According to harmonic transition-state theory on RPBE//rev-vdW-DF2, CH$_3$NC(C)O* → CH$_3$NCO* + C* on Ru(10$\bar{1}$1) has a log10 of the rate constant of the forward reaction in s⁻¹ at 200 °C of 6.4, a log10 of the rate constant of the forward reaction in s⁻¹ at 300 °C of 7.6, a log10 of the rate constant of the forward reaction in s⁻¹ at 400 °C of 8.4 and a log10 of the reverse rate constant in s⁻¹ at 300 °C, per site at unit coverages of 1.9.